Q: What does RPBE//rev-vdW-DF2 give for the reaction Ni(PF3)4* → Ni(PF3)3* + PF3* on Al/Ni-terminated NiAl(110) precovered with 4.9 Al(CH3) per nm² (in-plane cell area 1.64 nm²) (remark: only an estimate, as no saddle converged; the reactant is unbound in this method, so this means little)?
A: The activation energy from the adsorbed reactant is 1.68 eV.

Q: What does rev-vdW-DF2 give for the elementary step CNH* → NH* + C* on the Si-terminated (111) surface of C54-TiSi2 (remark: this method missed its lab check; the surface itself rearranges)?
A: The activation energy from the adsorbed reactant is 0.62 eV.

Q: What does optB88-vdW//rev-vdW-DF2 give for the reaction Mo(C2H4)Cp2Cl* → MoCp2Cl* + C2H4* on Mo(110) (remark: the same calculation in rev-vdW-DF2 missed its lab check)?
A: The activation energy from the adsorbed reactant is 0.45 eV.

Task: estimate the r2SCAN+rVV10//rev-vdW-DF2 result for CH2CHC(O)CHCCC(ads) → CH2CC(O)CHCCC(ads) + H(ads) on the Ir(211) surface (remark: the same calculation in rev-vdW-DF2 missed its lab check; the barrier may be far too high, as the path may not begin at the reactant's lowest pose).
Answer: activation energy from the adsorbed reactant 0.87 eV

Task: estimate the RPBE//rev-vdW-DF2 result for the reaction Mo(HF)NF2* → MoNF2* + HF* on Mo/N-terminated β-Mo2N(001).
Answer: activation energy from the adsorbed reactant 0.15 eV

Task: estimate the rev-vdW-DF2 result for CH3N(CH)CH3(ads) → CH3N(C)CH3(ads) + H(ads) on the Rh(111) surface (remark: this method missed its lab check).
Answer: activation energy from the adsorbed reactant 0.45 eV

Q: What does RPBE//rev-vdW-DF2 give for the reaction SiI3CH2CHCH2* → CH2CHCH2* + SiI3* on Ni/Si-terminated NiSi(111)?
A: The activation energy from the adsorbed reactant is 1.26 eV and the saddle-point energy with respect to the gaseous reactant is 0.84 eV.

Q: What does RPBE//rev-vdW-DF2 give for breakdown of CCHCHCCHCC already adsorbed on ruthenium (10-15) into CHCHC* and CCHCC*?
A: The activation energy from the adsorbed reactant is 1.24 eV.

Task: estimate the rev-vdW-DF2 result for the reaction C2* → 2 C* on Al-terminated θ-CuAl2(001) (remark: this method missed its lab check; the saddle has no imaginary mode on a rigid slab).
Answer: activation energy from the adsorbed reactant 2.01 eV

Q: What does RPBE//rev-vdW-DF2 give for the reaction PH2* → PH* + H* on Si-terminated IrSi(011) (axes b < a < c)?
A: The activation energy from the adsorbed reactant is 0.66 eV.

Q: What does r2SCAN+rVV10//rev-vdW-DF2 give for the reaction AlH3(N(CH3)3)* → AlH3* + N(CH3)3* on Al/Sc-terminated Al3Sc(111) precovered with 16.4 Al per nm² (in-plane cell area 1.16 nm²) (remark: the same calculation in rev-vdW-DF2 missed its lab check on clean surfaces' barriers; the surface itself rearranges; the layer rearranges into a lower form than its reference; only an estimate, as no saddle converged)?
A: The activation energy from the adsorbed reactant is 0.77 eV, the saddle-point energy with respect to the gaseous reactant is -0.50 eV and the coverage-induced shift of the transition-state energy from its clean-surface value, both relative to the gas phase is 0.36 eV.

Task: estimate the optB88-vdW//rev-vdW-DF2 result for the reaction Ni(iPr-dad)* → Ni(CH3CH(CH2)NCHCHNCH(CH3)CH3)* + H* on Ni-terminated δ-Ni2Si(100) (axes b < a < c) (iPr-dad: 1,4-diisopropyl-1,4-diazabutadiene) (remark: the same calculation in rev-vdW-DF2 missed its lab check).
Answer: activation energy from the adsorbed reactant 1.23 eV